Computed values

Ta2Cr2O11 (space group R-3m), isolated sheet, 2 monolayers by r2SCAN+D3(BJ) (remark: doubtful) -> reciprocal of the direction-averaged inverse hole effective mass 1.472 m₀
RbNbI4Cl2 (space group P-1) by DFT-LDA -> reciprocal of the direction-averaged inverse hole effective mass 0.361 m₀
CsCNSe (space group Pnma) by r²SCAN (remark: doubtful) -> reciprocal of the direction-averaged inverse hole effective mass 2.783 m₀
Ga2AlNP2 (space group I-4m2) by r2SCAN+D3(BJ) -> reciprocal of the direction-averaged inverse hole effective mass 0.307 m₀
CdAt2 (space group R-3m), isolated sheet, 2 monolayers by LAK -> reciprocal of the direction-averaged inverse hole effective mass 0.533 m₀
SiSbSe3 (space group R-3), isolated sheet, 1-layer-thick film by r2SCAN+D3(BJ)-ATM+SOC -> reciprocal of the direction-averaged inverse hole effective mass 0.679 m₀
HgZn2SSe2 (space group Imm2) by r2SCAN+D3(BJ)-ATM+SOC -> reciprocal of the direction-averaged inverse hole effective mass 0.204 m₀
Sc8Te7Se5 (space group P1) by r²SCAN -> reciprocal of the direction-averaged inverse hole effective mass 0.292 m₀, ΔH_mix relative to Sc2Te3 (Fddd) and Sc2Se3 (Fddd) 23.60 meV/atom
Ga6Te4SeS (space group Cm) by N12 -> reciprocal of the direction-averaged inverse hole effective mass 0.488 m₀
Cd2SnSe2S2 (space group P1) by HLE16 -> reciprocal of the direction-averaged inverse hole effective mass 0.711 m₀
RbCoBiCl6 (space group P312) by r2SCAN+rVV10 (remark: doubtful) -> reciprocal of the direction-averaged inverse hole effective mass 3.794 m₀
SrBi2HfS4O2 (space group P1) by GGA-PBEsol -> reciprocal of the direction-averaged inverse hole effective mass 0.861 m₀